When K2TaBiO6 (No. 225) is calculated with MACE-MPA-0 (machine-learned potential), the Voigt–Reuss–Hill shear modulus is 86.11 GPa, the VRH-averaged elastic modulus E is 208.7 GPa, the C11 is 269.1 GPa, the C12 is 46.59 GPa, the C44 is 72.50 GPa and the Hill-averaged Poisson ratio is 0.212. When KCuCl2 (No. 122) ((001) biaxial strain, ε = -0.75%) is calculated with r²SCAN, the wavenumber of the lowest-lying optical phonon at the Brillouin zone centre (negative if imaginary) is 45.41 cm^-1, the orientationally averaged electronic relative permittivity εr,∞ is 3.130 and the directionally averaged long-wavelength refractive index is 1.769. We ran GGA-PBEsol on CsIn4Br5 (No. 87) and found that its harmonic average of the effective mass of holes over crystal directions is 0.577 m_e. When Rb3YCl6 (No. 148) (with the lattice vectors of Rb3YBr6) is calculated with r²SCAN, the wavenumber of the lowest-lying optical phonon at the Brillouin zone centre (negative if imaginary) is 44.06 cm^-1, the orientationally averaged electronic relative permittivity εr,∞ is 2.160, the directionally averaged long-wavelength refractive index is 1.470 and the birefringence n∥ − n⊥ relative to the optic axis is 0.017. When Ta4CoSi (No. 97) is calculated with r²SCAN+rVV10, the formation energy is -0.44 eV per atom. When Au2Br3Cl (No. 6) is calculated with HSE06+D3(BJ), the calculated energy band gap is 0.00 eV. We ran WC on Cd3SeTe2 (No. 186) and found that its calculated energy band gap is 0.25 eV. We ran r²SCAN on CoMn3B2 (No. 42) (with the lattice vectors of PdMn3B2) (remark: doubtful: two programs disagree under PBEsol) and found that its magnetic moment is 1.86 μB/atom. We ran HSE on VTiSi2C4 (No. 156) (with the lattice vectors of WTiSi2C4) and found that its calculated energy band gap is 0.00 eV. We ran PET-MAD-S 1.6 (machine-learned potential) on Cs4Na4Po3Te (No. 107) and found that its Voigt–Reuss–Hill shear modulus is 7.14 GPa, its VRH-averaged elastic modulus E is 18.27 GPa, its highest zone-center phonon frequency of the computed cell is 177.7 cm^-1, its ΔE_mix vs. P4/nmm CsNaPo and P4/nmm CsNaTe is -0.381 meV atom⁻¹, its Hill-averaged Poisson ratio is 0.280 and its polycrystalline P-wave velocity is 2.265 km s⁻¹. When K3InBr4 (No. 139) ((001) biaxial strain, ε = +3.6%) is calculated with GGA-PBEsol, the strain energy per atom is 10.44 meV atom⁻¹ and the average in-plane normal stress (+ tensile, − compressive) is 1.192 GPa. When TiAgNiAl (No. 216) is calculated with r²SCAN, the D_calc is 6.933 g cm⁻³, the average nearest-neighbour interatomic distance is 2.658 Å, the lattice parameter a is 6.138 Å and the average Ag-site bond length (8 nearest neighbors) is 2.658 Å.